[r2SCAN] gallium antimonide (GaSb) in F-43m, no. 216, interstitial zinc at the 90° Shockley partial with an gallium core, Burgers vector 1/6⟨112⟩, line along ⟨110⟩, glide plane (111), core structure: glide set, with the double-period reconstruction, one defect per 17.3 Å of line (remark: not checked against measurements): transition level above the bulk valence band (+2/0, at the core) = 0.18 eV
[r2SCAN] Si in Fd-3m, no. 227, Pt at an Si lattice site, negative Frank partial (vacancy type),, Burgers vector 1/3⟨111⟩, line along ⟨110⟩, fault plane (111), core structure: 5/7 ring, with every atom fourfold, one defect per 15.4 Å of line (remark: not checked against measurements): transition level above the bulk valence band (0/-1, at the core) = 0.49 eV, transition level above the bulk valence band (+1/0, in the bulk) = 0.25 eV, transition level above the bulk valence band (0/-1, in the bulk) = 0.66 eV
[r2SCAN] zinc sulfide (ZnS) in F-43m, no. 216, S_Zn at the S core of the 30° Shockley partial dislocation, Burgers vector 1/6⟨112⟩, line along ⟨110⟩, glide plane (111), core structure: glide set, unreconstructed, one defect per 15.2 Å of line (remark: not checked against measurements): transition level above the bulk valence band (+2/0, at the core) = 1.04 eV, transition level above the bulk valence band (0/-2, at the core) = 2.11 eV, transition level above the bulk valence band (+1/0, in the bulk) = 0.29 eV, transition level above the bulk valence band (0/-1, in the bulk) = 1.50 eV, transition level above the bulk valence band (-1/-2, in the bulk) = 1.82 eV
[HSE06 on r2SCAN geometries] gallium arsenide (GaAs) in F-43m, no. 216, interstitial lithium at the 90° Shockley partial with an arsenic core, Burgers vector 1/6⟨112⟩, line along ⟨110⟩, glide plane (111), core structure: glide set, with the double-period reconstruction, one defect per 16.0 Å of line (remark: not checked against measurements; includes the potential of a charged line, which depends on the cell): transition level above the bulk valence band (+1/-3, at the core) = 0.59 eV
[r2SCAN] BAs in F-43m, no. 216, Cd substituting for B at the B core of a 30° Shockley partial, Burgers vector 1/6⟨112⟩, line along ⟨110⟩, glide plane (111), core structure: glide set, with its core atoms paired along the line, one defect per 13.5 Å of line (remark: not checked against measurements; includes the potential of a charged line, which depends on the cell): transition level above the bulk valence band (0/-1, at the core) = 0.54 eV
[r2SCAN] SiC in P6_3mc, no. 186, Si-site Sc impurity at the basal 30° Shockley partial dislocation with C core, 4H polytype, Burgers vector 1/3⟨1-100⟩, line along ⟨11-20⟩, glide plane (0001), core structure: glide set, with its core atoms paired along the line, one defect per 12.3 Å of line (remark: not checked against measurements): transition level above the bulk valence band (0/-1, at the core) = 0.81 eV, transition level above the bulk valence band (0/-1, in the bulk) = 0.23 eV